When CaAuCl3 (P2/m) (gap: HSE06, wavelength: 589, thickness: 500) is calculated with r2SCAN+rVV10, the calculated Kane energy EP of the lowest direct interband transition is 0.18 eV.
We ran isotropic Eliashberg theory in r2SCAN on ScRuSb (F-43m) and found that its superconducting critical temperature Tc (isotropic Migdal–Eliashberg, r2SCAN) is 13.2 K.
We ran r2SCAN+rVV10, averaged at 300 K on CsHg2AsI2 (P-4m2) and found that its mean hole effective mass mh* is 1.03 m_e.
We ran r²SCAN on NaLi2BrCl2 (Cmc2_1) and found that its ion-clamped dielectric constant is 2.39, its lowest Γ-point optical vibrational wavenumber is 59 1/cm, its ω_max(Γ) with LO–TO splitting is 419 1/cm and its mean polar phonon frequency is 156 1/cm.
When YAl2AsSe6 (P1) is calculated with DD-r2SCANH with spin-orbit coupling, the calculated electronic band gap is 2.4 eV.
We ran HSE06 on Rb2NaY(BO3)2 (P-3m1) and found that its formation enthalpy is -2.5 eV atom⁻¹.
When GeS2 (germanium disulfide) (I-42d) is calculated with LDA, the absorption length at 30.4 nm (TDDFT) is 145.5 nm, the absorption length at 58.4 nm (TDDFT) is 23.4 nm, the R(30.4 nm) from TDDFT is 0.18 %, the R(58.4 nm) from TDDFT is 7.6 % and the α⁻¹(30.4 nm)/α⁻¹(58.4 nm) is 6.2.
We ran r²SCAN on Mg(IO3)2 (magnesium iodate) (P2_1) and found that its highest piezoelectric coupling k² for thickness-longitudinal vibration is 42.4 %, its highest longitudinal piezoelectric charge constant is 41.3 pC/N, its e33,max is 1.24 C/m2, its largest transverse piezoelectric stress coefficient e31,f of a film clamped in plane is 0.28 C/m2, its maximum longitudinal piezoelectric voltage coefficient is 464.7 mV m/N and its largest ratio of the squared effective piezoelectric coefficient e31,f to the absolute permittivity is 0.9 GPa.
We ran r²SCAN on NaZnN3Te (Aem2) and found that its calculated electronic band gap is 0.4 eV.
We ran r²SCAN on Zn2SiO4 (R-3) and found that its total magnetic moment per atom is 0.0 μB/atom.
When SrPt4Ge4 (I4/m) is calculated with r²SCAN, the total magnetic moment per atom is 0.0 μB/atom.
We ran HSE06 on NO2ClF2 (P1) and found that its calculated Eg (direct) is 4.27 eV.
We ran an independent-particle absorption spectrum (r2SCAN, shifted to G0W0's gap) on In3PO4 (P1) and found that its spread of the absorption onset energy E_onset between polarisations is 0.10 eV, its maximum theoretical power conversion efficiency (PCE) of a solar absorber layer 500 nm thick is 19.0 %, its linear absorption coefficient at a wavelength of 315 nm is 42.04 per μm, its double refraction for 315 nm light is 1.692, its real part of the complex refractive index at 315 nm is 1.79 and its calculated energy of the absorption threshold above the fundamental gap is 0.47 eV.
When K2NbSbO6 (Fm-3m) is calculated with r²SCAN, the ion-clamped dielectric constant is 4.48, the lowest Γ-point optical vibrational wavenumber is 155 1/cm, the ω_max(Γ) with LO–TO splitting is 864 1/cm and the mean polar phonon frequency is 271 1/cm.
When antiperovskite lithium oxybromide is calculated with r²SCAN, the density ρ is 3.14 g/cm^3, the energy relative to the most stable decomposition products is 40 meV atom⁻¹ and the atomization energy per atom is 3.63 eV atom⁻¹.
When Tl4GeO4 (I-4) is calculated with G0W0@r2SCAN (with r2SCAN's spin-orbit coupling added), the calculated lowest direct energy gap at the G0W0 level including spin–orbit interaction is 3.34 eV and the calculated minimum direct gap minus fundamental gap from G0W0 with spin-orbit coupling is 0.06 eV.
We ran r²SCAN on GeP2 (germanium diphosphide) (Cmc2_1) and found that its formation enthalpy is 0.0 eV atom⁻¹.
When CsRbSn2O3 (R-3m) (temperature: 300, carriers: holes, doping: 19) is calculated with derived from HSE06 and from r2SCAN's bands with HSE06's correction to the gap (with spin-orbit coupling), the calculated band gap with SOC is 1.74 eV.
We ran r2SCAN+rVV10 on YTi2Ga4 (I4/mmm) and found that its formation enthalpy is -0.6 eV atom⁻¹.
When Ru3Al2 (I4/mmm) is calculated with r²SCAN, the density ρ is 8.90 g/cm^3, the energy relative to the most stable decomposition products is 39 meV atom⁻¹, the atomization energy per atom is 5.75 eV atom⁻¹ and the total density of states (TDOS) at EF is 0.56 per eV per atom.
When RbKWO4 (C2/m) is calculated with r²SCAN, the total magnetic moment per atom is 0.0 μB/atom.
We ran a learned potential, Reuss's bound at 300 K, on a structure that the potential relaxed and DFT didn't on Y4Ge3 (I-43d) and found that its MLFF Reuss bound on the bulk modulus at T = 300 K is 73.3 GPa.
When TlGa2S2 (P-6m2) is calculated with r2SCAN+rVV10, for the best-conducting or the mean polarisation, the lowest plasmon energy for the electric field along the most conductive direction or averaged over directions is 15.36 eV.
When Hf6Zr2N (P-3m1) is calculated with r²SCAN, the formation enthalpy is -0.5 eV atom⁻¹.